Computed values

According to DFT (PBEsol), ScPd$_{14}$Zn [P4/mmm] has a formation energy of -0.30 eV per atom.
According to vdW-DF, Mg$_{2}$ScZn [P4mm] (remark: doubtful: it includes the strain energy of another functional's geometry) has a formation energy of -0.12 eV per atom.
According to r2SCAN meta-GGA, InAl2N3 [Cc] has a formation energy of -1.07 eV per atom.
According to DFT (PBEsol), W$_{6}$Si$_{3}$C$_{2}$N [P2] has a formation energy of -0.01 eV per atom.